Calculated properties

NpTmBaO6 in No. 163
functional: r2SCAN shifted to the HSE06 gap
remark: 4f levels left out
onset of direct absorption at 1 per μm: 3.25 eV
calculated onset above band gap: 0.06 eV
onset of direct absorption at 10 per μm: 4.18 eV
direct absorption at 589 nm: 0.00 per μm
efficiency of an ideal solar cell 0.5 μm thick by direct absorption: 2.1 %

PaCs2I2Br4 in No. 12
functional: r2SCAN+rVV10
field gradient Vzz (Cs): 1.07 ×10²¹ V/m²
field gradient's asymmetry (Cs): 0.87
quadrupole coupling size (Cs): 0.089 MHz
highest NQR line (Cs): 0.018 MHz
field gradient Vzz (I): 12.5 ×10²¹ V/m²
field gradient's asymmetry (I): 0.43